Simulation summary

HISS predicts that Al2 Mg3 O12 Si3 (#230) (on the r2SCAN structure) has a theoretical direct gap E_g^dir of 8.33 eV. When it is measured, the band gap is 8.7 eV (pyrope, 300 K, normal-incidence specular reflectance).
DFT (LDA) predicts that wurtzite MgTe has a theoretical energy gap of 2.42 eV. In the lab, MgTe (P63mc) shows a band gap of 3.49 eV (β, wurtzite, direct).
DFT-r2SCAN gives scheelite-type BaWO4 (I41/a) (on the r2SCAN+rVV10 structure) an optical permittivity ε_opt of 3.32.
revPBE predicts that Gd₃Ga₅O₁₂ garnet has a length of lattice vector a of 12.596 Å. As measured, Gd3Ga5O12 (Ia-3d) has a = 12.383 Å (cubic, single crystal).